Within PBEsol, Ta7Au6 (space group R-3m) is found to have a calculated band-gap energy of 0.00 eV.
ZrPdGe (space group P63mc) was studied in HISS+SOC, where its calculated band-gap energy equals 0.00 eV.
InI (space group Fm-3m) (on the lattice of InAt) was studied in HSE06, where its calculated band-gap energy equals 2.00 eV.
Within r²SCAN, Ag10AlCd (space group C2/m) (-1.5% biaxial strain in the (010) plane) is found to have a calculated band-gap energy of 0.00 eV.
Hg2Zn5S7 (space group I-4m2) (-3% biaxial strain in the (001) plane) was studied in PBEsol, where its calculated band-gap energy equals 0.68 eV.
Mg3HgZnS5 (space group R3m) was studied in HSE06, where its calculated band-gap energy equals 2.26 eV.
Within PBE0, LuBiO4 (space group P21/c) (-1% uniaxial strain along [001]) is found to have a calculated band-gap energy of 3.13 eV.
Within RS-DDH, KInMo2O8 (space group P-3m1) is found to have a calculated band-gap energy of 7.25 eV.